Simulation summary

Crystal & Space group & Functional & Bulk elastic modulus [GPa] \\
\hline
Cd$_{6}$Te$_{3}$S$_{2}$Se & #8 & PET-OMat-S (machine-learned potential) & 41 \\
Cd$_{2}$Mg$_{3}$ZnO$_{6}$ & #1 & MACE-MPA-0 (machine-learned potential) & 95 \\